orthorhombic Sc₃Ni₄Ge₄ (Immm, orthorhombic), r2SCAN structure, axes a < b < c by r2SCAN → mean Fermi velocity 3.34 ×10⁵ m/s